Ba2SrMn2O8 (R-3m) was studied in PBEsol, where its elastic constant C44 equals 34.43 GPa, its highest zone-centre vibration of the computed cell equals 860.1 cm⁻¹, its largest spin moment on one atom equals 1.436 μB, its Poisson's ratio (Hill average) equals 0.323, its longitudinal speed of sound in a polycrystal equals 4.903 km/s and its transverse speed of sound in a polycrystal equals 2.505 km/s. BiBa (#187) was studied in PET-OMAD-S (machine-learned potential), where its elastic constant C44 equals 17.01 GPa, its Poisson's ratio (Hill average) equals 0.272, its longitudinal speed of sound in a polycrystal equals 2.604 km/s, its transverse speed of sound in a polycrystal equals 1.458 km/s and its elastic Debye temperature equals 137.0 K.